Computed values

AK13 run on Au₂ZnSnS₄ (I-42m, #121), on the lattice of Ag2ZnSnS4 finished: onset of strong absorption (10 per μm) = 1.529 eV, reflectance at 589 nm = 23.45 %, refractive index at 589 nm = 2.565, extinction coefficient at 589 nm = 0.833, refractive index at 193 nm = 2.299, extinction coefficient at 193 nm = 1.091
DFT (r2SCAN) run on trizinc diantimonide (P-3m1, #164) finished: density of states within about 0.2 eV of the Fermi level = 0.274 states/eV per atom
DFT (PBEsol) run on Cr₄Al₁₁ (P-1, #2), +3.6% uniaxial strain along [100] finished: longest distance from Al to its first shell of neighbours = 3.320 Å, mean transverse strain = -0.608 %
DFT (PBEsol) run on Ti₃Pt₂NiGe₃ (P3m1, #156) finished: elastic constant C13 = 106.8 GPa, elastic constant C33 = 283.2 GPa, elastic constant C44 = 65.42 GPa, Poisson's ratio (Hill average) = 0.314, longitudinal speed of sound in a polycrystal = 5.304 km/s, transverse speed of sound in a polycrystal = 2.762 km/s